DFT results

[PBEsol on rescaled r2SCAN geometries] Al (space group Fm-3m), Mn-Mn pair (Mn on Al's site), 108-site supercell (remark: the same calculation in r2SCAN missed its lab check on indium's pairs in Cu and Ag; takes r2SCAN's k-mesh correction, which is too large for this functional; may not be converged with the k-mesh): binding energy Eb in the most energetically favorable arrangement identified (positive values indicate attraction) = 0.081 eV
[rev-vdW-DF2 on r2SCAN+rVV10 geometries] single Bi atom on freestanding 1T-TiS2 monolayer with two S vacancies at nearest sites on opposite faces (remark: the same calculation in r2SCAN+rVV10 missed its lab check; the empty opening is metastable): maximum binding energy over all sites, relative to the free atom (positive = bound) = 2.31 eV, transition-state energy relative to the isolated atom, for passage through the sheet = -0.92 eV, energy of the most strongly bound site measured from the adatom state on the pristine sheet = -0.55 eV, energy of the penetration transition state referenced to the adatom on the pristine sheet = 0.83 eV